compound  symmetry  system  functional  remark  result
trigonal HfTiCN  P3m1  -  PW91  -  DOS within ~0.2 eV of E_F 0.396 states/eV per atom; average Fermi velocity 4.045 10⁵ m/s
rhombohedral Nb₃MoO₆  R3  -  LDA (VWN)  -  DOS within ~0.2 eV of E_F 0.667 states/eV per atom
cubic tin telluride (SnTe)  Fm3̄m  at the lattice parameters of GeTe  DFT (LDA)  doubtful  DOS within ~0.2 eV of E_F 0.119 states/eV per atom
cubic IrCo₃  Pm3̄m  -  PW91  -  DOS within ~0.2 eV of E_F 1.561 states/eV per atom; spin polarization ratio near the Fermi energy -9.90 %; maximum atom-resolved spin moment 1.286 μB
tetragonal ZrCuPb₂  P4/nmm  -  revTPSS  -  DOS within ~0.2 eV of E_F 0.494 states/eV per atom
Pb2Si3  C2/m  -  TPSS  -  DOS within ~0.2 eV of E_F 0.088 states/eV per atom
NbWS4  Cm  +2.4% biaxial strain in the (100) plane  DFT (LDA)  -  DOS within ~0.2 eV of E_F 0.438 states/eV per atom
cubic ordered Ta₃Ge₀.₅Si₀.₅  Pm3̄  (110) biaxial strain, ε = +1%  DFT-r2SCAN  -  DOS within ~0.2 eV of E_F 0.963 states/eV per atom
tetragonal SrSnO₂S  P4/mmm  -  DFT-PBEsol  doubtful  DOS within ~0.2 eV of E_F 0.063 states/eV per atom
hexagonal WRuN₂  P6₃/mmc  -  optB88-vdW  -  DOS within ~0.2 eV of E_F 0.763 states/eV per atom
monoclinic NiAgCu₂  P2₁/m  (010) biaxial strain, ε = -3%  DFT (LDA)  doubtful  DOS within ~0.2 eV of E_F 0.434 states/eV per atom
Pd3AgAuIn  P3m1  -  DFT-PBE  -  DOS within ~0.2 eV of E_F 0.370 states/eV per atom
rhombohedral Zr₂V₃Mn  R3̄m  -  WC  -  DOS within ~0.2 eV of E_F 1.182 states/eV per atom
tetragonal Ba₂TiNbO₆  P4/mmm  at the lattice parameters of Pb₂TiNbO₆  DFT-PBE  -  DOS within ~0.2 eV of E_F 0.202 states/eV per atom
cubic K₂PbClF₆  Fm3̄m  at 2 GPa  rev-vdW-DF2  -  DOS within ~0.2 eV of E_F 0.818 states/eV per atom
cubic Ni₂AgSn  Fm3̄m  uniaxial strain ε = +3% along [111]  DFT (LDA)  -  DOS within ~0.2 eV of E_F 0.544 states/eV per atom; average Fermi velocity 6.290 10⁵ m/s; strain energy 7.037 meV atom⁻¹; uniaxial stress (+ tensile, − compressive) 5.085 GPa
CuAu-type NbIr  -  -  rSCAN  -  DOS within ~0.2 eV of E_F 0.778 states/eV per atom; average Fermi velocity 6.447 10⁵ m/s
Fe3AlH  Pm-3m  -  LAK  -  DOS within ~0.2 eV of E_F 0.294 states/eV per atom; spin polarization ratio near the Fermi energy -8.48 %; maximum atom-resolved spin moment 2.797 μB
orthorhombic LiNb₂O₅  Cmmm  uniaxially strained by +2.25% along [010], zero transverse strain  DFT-PBE  -  DOS within ~0.2 eV of E_F 0.233 states/eV per atom
cubic Ta₃SiC₄  P4̄3m  uniaxial strain ε = +1% along [001]  rev-vdW-DF2  -  DOS within ~0.2 eV of E_F 0.554 states/eV per atom
trigonal InAl₃N₃As  P3m1  (0001) biaxial strain, ε = +2%  DFT-PBEsol  -  DOS within ~0.2 eV of E_F 0.118 states/eV per atom; strain energy 7.110 meV atom⁻¹; avg. in-plane stress (+ = tension) 3.918 GPa
rhombohedral HfZrCN  R3m  +2% (0001) biaxial strain, out-of-plane dimension fixed  PW91  -  DOS within ~0.2 eV of E_F 0.253 states/eV per atom; average Fermi velocity 8.145 10⁵ m/s
orthorhombic BaCaCd₂Si₂  Pmm2  -  DFT-PBE  -  DOS within ~0.2 eV of E_F 0.405 states/eV per atom
orthorhombic Ta₂WSi₆  C222  -  DFT-PBE  -  DOS within ~0.2 eV of E_F 0.284 states/eV per atom